[PBE] Cu2Te (Fm-3m): formation energy = 0.14 eV/atom [experiment: Cu2Te (phase not stated): formation enthalpy = -10 kcal/mol (298 K)]
[MACE-MPA-0 (machine-learned potential)] Al2PAs (F-43m): formation energy = -0.55 eV/atom
[MACE-MPA-0 (machine-learned potential)] AlGaSe2Te (R3m) (remark: doubtful: it includes the strain energy of another functional's geometry): formation energy = -0.51 eV/atom
[revPBE] CuGa2O4 (Fd-3m, cubic) (remark: not the ground state; doubtful: it includes the strain energy of another functional's geometry): formation energy = -1.29 eV/atom [experiment: formation enthalpy = -1228 kJ/mol, or -1.8182 eV/atom (298 K)]
[r2SCAN] Au2AgSn (Amm2): formation energy = -0.02 eV/atom
[PET-OMAD-S (machine-learned potential)] Ti2VCN2 (P3m1): formation energy = -1.45 eV/atom
[SevenNet-l3i5 (machine-learned potential)] BNiPd (Pmn2_1, orthorhombic): formation energy = -0.18 eV/atom
[PBE] Pt2RuTe6 (C2/m, monoclinic): formation energy = -0.31 eV/atom
[r2SCAN+D3(BJ)] ordered Al2S1.5Se1.5 (P2/m, monoclinic): formation energy = -1.07 eV/atom
[rSCAN] ordered InTe0.5Se0.5 (R3m, rhombohedral) (remark: doubtful: it includes the strain energy of another functional's geometry): formation energy = -0.55 eV/atom
[SevenNet-l3i5 (machine-learned potential)] SScSeTl (R3m, rhombohedral): formation energy = -1.32 eV/atom
[PET-MAD-S 1.6+D3(BJ) (machine-learned potential)] ZnSiN2 (R3m): formation energy = -0.74 eV/atom
[PBE+D2] cubic SrF2 (Fm-3m): formation energy = -4.07 eV/atom [experiment: formation enthalpy = -1216 kJ/mol, or -4.201 eV/atom (298 K)]
[MACE-MPA-0 (machine-learned potential)] P2S6Zr (Fdd2, orthorhombic): formation energy = -0.68 eV/atom
[PBE] Ga2InO6Y (R3, rhombohedral): formation energy = -2.12 eV/atom
[MACE-MPA-0 (machine-learned potential)] Ge4MoTi (P2/c, monoclinic): formation energy = -0.28 eV/atom
[PET-OMat-S (machine-learned potential)] MnFePtNi5 (Imma): formation energy = -0.16 eV/atom
[MACE-MPA-0 (machine-learned potential)] Al2CuTa (I-4m2, tetragonal): formation energy = -0.15 eV/atom
[MACE-MPA-0+D3(BJ) (machine-learned potential)] CdMgTe4Zn2 (Pm, monoclinic): formation energy = -0.47 eV/atom
[SevenNet-l3i5 (machine-learned potential)] θ-CuGa2 (P4/mmm, tetragonal): formation energy = -0.02 eV/atom
[optB88-vdW] ordered PbS0.5Se0.5 (Amm2, orthorhombic): formation energy = -0.64 eV/atom
[LDA] C2In2Ti3Zr3 (Pmmm, orthorhombic): formation energy = -0.63 eV/atom
[PBEsol] PtTe (P63/mmc): formation energy = -0.21 eV/atom
[PBE+D3(BJ)] Al2AsBi (R3m): formation energy = -0.06 eV/atom